Calculated properties

compound & symmetry & case & theory & remark & result \\
\hline
TiTaRuNi$_{3}$ & R3m & - & BEEF-vdW & doubtful: it includes the strain energy of another functional's geometry & formation energy per atom -0.2 eV atom⁻¹ \\
Al3BiTe2 & I4/mmm & - & BEEF-vdW & doubtful: it includes the strain energy of another functional's geometry & formation energy per atom 0.0 eV atom⁻¹ \\
Ag$_{2}$CuNiIn$_{4}$ & P$\bar{6}$m2 & m/n superlattice, m = 2, n = 2 & HSE06 & - & volume 19 Å3/atom \\
Mo3WTe4Se4 & Pm & - & HSE06+D3 & - & volume 23 Å3/atom \\
Ti2TaNbC3 & Cm & 1 + 1 superlattice & PET-OMAD-S (machine-learned potential) & - & VRH shear modulus G 133.6 GPa; modulus of elasticity (Hill average) 332.7 GPa; max. Γ phonon freq. (computed cell) 693.6 1/cm; Poisson's ratio (Hill) 0.245; longitudinal acoustic velocity (polycrystalline average) 6.954 km s⁻¹; transverse sound velocity v$_{t}$ of the polycrystalline aggregate 4.042 km s⁻¹ \\
TaNbFe$_{2}$Ni$_{4}$ & P4/mmm & m/n superlattice, m = 1, n = 1 & PBEsol & - & ρ$_{calc}$ 10.88 g cm⁻³; mean NN distance 2.514 Å; lattice parameter a 5.028 Å; unit-cell edge length c 3.744 Å; mean nearest-neighbour (NN) distance of tantalum for a coordination number of 12 2.559 Å; mean nearest-neighbour (NN) distance of niobium for a coordination number of 12 2.559 Å \\
Cr4BC & P4/nbm & 1 + 1 superlattice & PBEsol & - & formation energy per atom -0.2 eV atom⁻¹ \\
GeAsSe & C2/m & - & TM & - & electron band mass 0.14 m_e \\
MnGaB & C2/m & - & HSE06 & doubtful & calculated energy band gap 0.5 eV \\
Cu$_{2}$AuGaS$_{4}$ & I$\bar{4}$2m & - & TASK & - & DOS within ~0.4 eV of E$_{F}$ 0.562 states/eV per atom \\
MnCoZn2 & P4/mmm & - & r²SCAN & - & magnetic moment per atom 1.3 Bohr magnetons per atom \\
CdHgO2 & P21/c & 2 + 2 superlattice & mBEEF & - & median photon energy hν for optical transitions 4.880 eV \\
DyCuOSe & P4/nmm & - & optPBE-vdW & - & DOS within ~0.4 eV of E$_{F}$ 1.420 states/eV per atom; near-E$_{F}$ spin polarization -89.70 %; maximum spin magnetic moment on a single atom 4.731 Bohr magnetons \\
Mo2RuPtSi2 & Pmc21 & 1 + 1 superlattice & PET-MAD-S 1.6 (machine-learned potential) & - & Debye temperature derived from elastic moduli 380.1 K \\
La$_{2}$Pd$_{2}$Cu & Cmmm & - & SOGGA & doubtful: it includes the strain energy of another functional's geometry & formation energy per atom -0.5 eV atom⁻¹ \\
WPtAl & P4/nmm & - & MS2 & - & DOS within ~0.4 eV of E$_{F}$ 0.438 states/eV per atom \\